Simulation summary

Crystal; Symmetry; System; Method; Remark; Result; measured
WMn2; Fd-3m; -; r2SCAN; -; volume 12.2 Å3/atom; -
ScPtAgAl; F-43m; -; HSEsol+SOC; -; "DOS within ~0.2 eV of EF 0.363 states/eV per atom; mean Fermi speed 6.817 10⁵ m/s"; -
Li2PbSnS2Se2; P2; (001) plane strained biaxially by -0.75%; PET-OMat-S (machine-learned potential); doubtful: it relaxed to a cell whose proportions differ from the given one's by over 8%; volume 24.8 Å3/atom; -
Y2Zn2In; P4/mbm; -; PET-OMAD-S (machine-learned potential); -; volume 21.9 Å3/atom; -
NaAuSe; P63/mmc; -; LDA; -; volume 21.5 Å3/atom; -
MgZnSc4Se8; F-43m; (001) plane strained biaxially by -0.5%; MACE-MPA-0 (machine-learned potential); -; volume 24.8 Å3/atom; -
CoPd4In; Cmmm; -; PBEsol; -; frequency of the lowest Γ-point optical mode (negative values denote imaginary frequencies) 123.5 cm-1; -
Fe7Co2Al3; Cm; -; HSE06; doubtful: it includes the strain energy of another functional's geometry; heat of formation -0.14 eV/atom; -
MnNi15; Pm-3m; -; vdW-DF2; -; volume 12.0 Å3/atom; -
ZrSn2S4Se2; Cm; +2.4% uniaxial strain along [010]; HSE06+D3; -; "lattice constant a 13.76 Å; cell length b 3.792 Å; unit-cell parameter c 9.027 Å; density 4.534 g/cm³; nearest-neighbor distance averaged over all atoms 2.566 Å; shortest center-to-vertex distance in the Se coordination polyhedron 2.659 Å"; -
TiVSi; P4/nmm; -; r2SCAN+rVV10; -; DOS within ~0.2 eV of EF 0.521 states/eV per atom; -
Rb2NbO3F; I4mm; -; HSE06; -; volume 16.7 Å3/atom; -
Lu2Pt3Pd3; Pmmm; -; TM; -; volume 16.4 Å3/atom; -
TaNiCu2; Pmmn; -; SevenNet-l3i5 (machine-learned potential); without LO-TO splitting; highest Γ-point phonon frequency 220 cm-1; -
γ-Ba4Ta2O9; P63/m; pressurized to 12 GPa; r2SCAN; -; harmonic average of the effective mass of holes over crystal directions 2.082 m_0; -
krypton; Fm-3m; -; r2SCAN+D3(BJ); -; calculated electronic band gap 8.08 eV; Kr (solid, Fm-3m): band gap = 11.7 eV (20 K, optical absorption)
LaNi; Cmcm; (001) plane strained biaxially by -2%; CHGNet 0.3.0 (machine-learned potential); -; volume 22.7 Å3/atom; -
HgZn3S4; P3m1; (0001) plane strained biaxially by +1%; PBEsol; -; volume 20.9 Å3/atom; -
Cu2ScInO4; R-3m; -; PBEsol; -; "Hill shear modulus 41.94 GPa; E_Hill 114.5 GPa; c11 196.8 GPa; c12 75.45 GPa; c13 109.6 GPa"; -
V2TaNbO8; Pnc2; pressurized to 12 GPa; r2SCAN; -; volume 10.4 Å3/atom; -
LuSe5; Cmcm; -1.5% biaxial strain in the (010) plane; r2SCAN+D3(BJ); -; "lattice constant a 3.801 Å; cell length b 14.95 Å; unit-cell parameter c 11.01 Å; density 6.048 g/cm³; nearest-neighbor distance averaged over all atoms 2.595 Å; shortest center-to-vertex distance in the Se coordination polyhedron 2.409 Å"; -
Hf3Si2; P4/mbm; -; HSE06; -; volume 18.1 Å3/atom; -
SrGaTaO5; C2/c; -; MACE-MPA-0 (machine-learned potential); without LO-TO splitting; highest Γ-point phonon frequency 863 cm-1; -
BaSrYNbO6; I-4; -; r2SCAN; -; heat of formation -3.44 eV/atom; -
NaBaAgTiS4; I-4; -; DSH; -; calculated minimum direct band gap 2.488 eV; -
Ca2LuAgTe4; P2/m; -; r2SCAN; -; volume 30.4 Å3/atom; -
Pd5Cu4; I4/mmm; (100) plane strained biaxially by +2%; HSE12s; -; volume 14.1 Å3/atom; -
AgScF4; P4/mmm; -; PET-MAD-S 1.6+D3(BJ) (machine-learned potential); -; "c44 29.64 GPa; Poisson's ratio (Hill) 0.311; longitudinal acoustic velocity (polycrystalline average) 5.715 km/s; vt (polycrystal) 2.990 km/s; Debye temperature derived from elastic moduli 430.1 K"; -
B20 chromium monosilicide; -; under uniaxial strain of -4.5% in the [110] direction; BEEF-vdW; -; "DOS within ~0.2 eV of EF 1.089 states/eV per atom; strain energy 26.70 meV atom⁻¹; uniaxial stress σ (positive in tension) -15.54 GPa"; -
YAuZn2Ge; I4mm; -; PBEsol; -; DOS within ~0.2 eV of EF 0.303 states/eV per atom; -
NbMo2S4; C2/m; -; PBEsol; -; volume 16.1 Å3/atom; -
InB6Sb7; R3; -; HSE06; -; heat of formation 0.35 eV/atom; -